Formula; Theory; Remark; Eth (thermochemical, 0 K) [eV]
ion-pair production in the gas phase (e + Mn(OAc)2 → Mn(OAc)⁺ + OAc⁻ + e); ωB97M-V//ωB97X-D3(BJ); not checked against measurements; 8.69
gas-phase ion-pair formation e⁻ + Ta(iPr)F4 → Ta(iPr)F3⁺ (rearranged) + F⁻ + e⁻; ωB97M-V//ωB97X-D3(BJ); not checked against measurements; 9.39